* VPd₆Hg (P4/mmm): r2SCAN meta-GGA electric field gradient Vzz at V 2.38 ×10²¹ V/m², asymmetry parameter η of the V EFG tensor 0.00, magnitude of CQ(V) 2.99 MHz, frequency of the uppermost V NQR line 0.641 MHz
* AuTaS₂ (P6₃/mmc): r2SCAN meta-GGA B0 122 GPa
* Ba(BF₄)F (Amm2): r2SCAN meta-GGA minimum B–F interatomic distance 1.39 Å, minimum Ba–F interatomic distance 2.60 Å
* Ag5GaSn (C2/c): r2SCAN meta-GGA ⟨V_Bader⟩(Ag) 18.1 Å³, ⟨V_Bader⟩(Ga) 16.0 Å³, ⟨V_Bader⟩(Sn) 21.8 Å³
* sodium zirconium arsenate (NaZr₂(AsO₄)₃) (R3̄c): HSE06 hybrid DFT calculated energy gap 5.98 eV
* Tl₂VCl₆ (I4/mmm): r²SCAN+U+rVV10 saturation magnetization 0.052 T
* Cu3Si (Pmm2): r2SCAN meta-GGA N(EF) 0.26 per eV per atom
* DyMgIn (P6̄2m): r2SCAN meta-GGA stiffness matrix element C11 108 GPa, stiffness matrix element C12 27.4 GPa, stiffness matrix element C13 38.4 GPa, stiffness matrix element C33 109 GPa, stiffness matrix element C44 57.7 GPa
* Ni₂Pt₆Sn (C2/m): r2SCAN meta-GGA magnetic moment 0.00 μB per atom
* InGaS₃ (P6₁): r2SCAN meta-GGA mean Bader charge on indium atoms 1.40 e, mean Bader charge on gallium atoms 1.32 e, mean Bader charge on sulfur atoms -0.91 e
* Bi2S6O21 (P-1): r2SCAN meta-GGA ⟨V_Bader⟩(Bi) 16.3 Å³, ⟨V_Bader⟩(S) 3.7 Å³, ⟨V_Bader⟩(O) 15.6 Å³
* Er(SO₄)(OH) (P2₁/c): r2SCAN meta-GGA B/G ratio 1.70, compressional wave velocity 5.00 km/s, shear sound velocity 2.88 km/s, mean sound velocity vm 3.19 km/s, θ_Debye 431 K, amorphous limit of the lattice thermal conductivity 1.2 W/m-K
* YRu₄B₄ (I4₁/acd): r2SCAN meta-GGA ħω_p (intraband, unscreened) 2.20 eV, minimum Drude plasma frequency over polarization directions 1.83 eV, lowest bulk plasmon energy 22.70 eV, solar-weighted absorptance of an optically thick sample 44 %, visible light transmission (VLT) through a 10 nm film 17 %, hyperbolic spectral bandwidth Δ(ħω) 0.00 eV
* natrite (soda ash): r2SCAN meta-GGA calculated density 2.61 g/cm³ [experiment: density 2.54 g/cm³ (natrite)]
* Y₃NiPt₂ (P2₁/m): r2SCAN meta-GGA minimum Ni–Pt interatomic distance 2.69 Å, minimum Y–Pt interatomic distance 2.86 Å
* Pt₄Cd₃Al (P4/mmm): r2SCAN meta-GGA ⟨V_Bader⟩(Pt) 20.5 Å³, ⟨V_Bader⟩(Cd) 14.7 Å³, ⟨V_Bader⟩(Al) 4.5 Å³
* α-bismuth pyrostannate (Cc): r2SCAN meta-GGA effective mass of electrons 0.44 m_e
* Zr₆CuAl₂ (P6̄2m): r2SCAN meta-GGA ε2^inter(3 eV) 13, ε2^inter(5 eV) 8.3
* Ti₂W (P3̄m1): r2SCAN meta-GGA plasma energy ħω_p 4.52 eV, RMS Fermi velocity 3.57 ×10⁵ m/s, ρλ 9.65 ×10⁻¹⁶ Ω m², smallest intraband plasma frequency 4.06 eV, largest principal value of ωp 5.32 eV, resistivity × MFP along the best axis 7.98 ×10⁻¹⁶ Ω m²
* discandium carbide (Sc₂C) (Fd3̄m): r2SCAN meta-GGA Sc 3d orbital occupancy per atom 1.7, occupied Sc 3d band center relative to the Fermi level -1.75 eV, C 2p orbital occupancy per atom 3.5, occupied C 2p band center relative to the Fermi level -2.24 eV
* Y2NiRhB2N2 (P-4m2): r2SCAN meta-GGA electric field gradient Vzz at Y -6.47 ×10²¹ V/m², asymmetry parameter η of the Y EFG tensor 0.12, electric field gradient Vzz at Ni 5.08 ×10²¹ V/m², asymmetry parameter η of the Ni EFG tensor 0.00, magnitude of CQ(Ni) 19.9 MHz, frequency of the uppermost Ni NQR line 9.94 MHz
* TiRhSn (Cm): r2SCAN meta-GGA density of states effective mass for electrons 7.2 m_e, CB effective density of states at 300 K 4.9e+20 cm^-3, energy separation between the two lowest conduction bands 0.17 eV, hole effective mass mh* 1.5 m_e, hole density-of-states effective mass 1.4 m_e, 300 K effective density of valence-band states NV 4.2e+19 cm^-3
* Sc5Tl6 (Immm): r2SCAN meta-GGA Sc 3d orbital occupancy per atom 1.8, occupied Sc 3d band center relative to the Fermi level -1.57 eV, Tl 6s orbital occupancy per atom 1.4, occupied Tl 6s band center relative to the Fermi level -6.96 eV, Tl 6p orbital occupancy per atom 2.2, occupied Tl 6p band center relative to the Fermi level -2.41 eV
* MnNi₅Zn₄ (P4/mmm): r2SCAN meta-GGA volume 11.7 A^3/atom